DFT results

Au2 Mg1 in I4/mmm, Zn_Mg defect, x_Zn = 11.1% | PBEsol | density of states N(E) averaged over approximately EF ± 0.4 eV 0.299 states/eV per atom